DFT results

C₂H₈N₄O₄S₂ (No. 2) by r2SCAN+rVV10 → energy above hull 68 meV/atom, cohesive energy 4.17 eV/atom, density 1.90 g/cm³
W7Cr (R-3m) by DFT-r2SCAN → states at the Fermi level 0.42 per eV per atom
Ag₆ZnSb (No. 2) by DFT-r2SCAN → unscreened plasma energy of free electrons 5.20 eV, least unscreened plasma energy over polarisations 4.40 eV, plasmonic quality −ε1/ε2 at 633 nm 0.60, sunlight absorbed by an opaque piece 31 %, daylight through a 10 nm film 22 %, width of hyperbolic range 0.00 eV
Hf₄PdC₂ (No. 63) by DFT-r2SCAN → unscreened plasma energy of free electrons 3.36 eV, least unscreened plasma energy over polarisations 1.84 eV, lowest plasmon 16.43 eV, plasmonic quality −ε1/ε2 at 633 nm 0.08, sunlight absorbed by an opaque piece 47 %, daylight through a 10 nm film 37 %
PdCuAl₃ (No. 156) by DFT-r2SCAN → states at the Fermi level per eV per atom of its element (Pd 4d) 0.097, states at the Fermi level per eV per atom of its element (Cu 3d) 0.055, states at the Fermi level per eV per atom of its element (Al 3p) 0.19
Zr₃Mn₇Fe₂ (No. 166) by DFT-r2SCAN → states at the Fermi level 0.80 per eV per atom
MgCoSn₄ (No. 140) by DFT-r2SCAN → electrons per atom (filled shells, Co 3d) 8.0, band centre from the Fermi level (filled shells, Co 3d) -2.08 eV, electrons per atom (filled shells, Sn 5s) 1.6, band centre from the Fermi level (filled shells, Sn 5s) -7.23 eV, electrons per atom (filled shells, Sn 5p) 2.7, band centre from the Fermi level (filled shells, Sn 5p) -3.57 eV
NaBa₄B₁₀O₁₈ClF₂ (No. 14) by DFT-r2SCAN → r2SCAN gap without the coupling 5.71 eV
YUF₆ (No. 225) by r2SCAN+U → net moment 0.38 μB/atom
FeRh₄ZnIn₂ (No. 123) by DFT-r2SCAN → log moment slope with log volume 0.31, hydrostatic bulk modulus 187 GPa
VNi₈B₂ (No. 12) by DFT-r2SCAN → quadrupole coupling size (B) 0.346 MHz, highest NQR line (B) 0.183 MHz
Na3Fe(PO4)2 (C2/c) by r2SCAN+U shifted to the HSE06 gap → refractive index at 589 nm (at 10° from c) 1.71, refractive index at 589 nm (along b) 1.74, refractive index at 589 nm (at 12° from a) 1.75